crystal  space group  case  theory  remark  result
ZnCdMg4O6  P2/m, no. 10  under 4 GPa  DFT-LDA  doubtful: the cell isn't fully relaxed  volume 9.7 Å³/atom
Co2VGe  Fm-3m, no. 225  -  DFT-LDA  -  density of states within about 0.2 eV of the Fermi level 1.334 states/eV per atom; mean Fermi velocity 1.555 10⁵ m/s; spin polarisation near the Fermi level -2.57 %; largest spin moment on one atom 0.831 μB
Al6N5P  P3m1, no. 156  under biaxial strain of +1% in the (0001) plane  r2SCAN meta-GGA  -  volume 11.9 Å³/atom
LiSbS2  P-3m1  -  DFT (PBEsol)  -  elastic constant C13 21.09 GPa; elastic constant C33 81.04 GPa; elastic constant C44 20.00 GPa; Poisson's ratio (Hill average) 0.270; longitudinal speed of sound in a polycrystal 4.550 km/s; transverse speed of sound in a polycrystal 2.554 km/s